Si(111), with one H on each top Si atom, etch step (*Si)SiH2(OH) + H2O(g) → *SiH + SiH2(OH)2(g) (H2O breaking the last Si-Si back bond), 1.15 nm² cell
functional: r2SCAN+rVV10
final-state length of the newly formed Si–H bond: 1.50 Å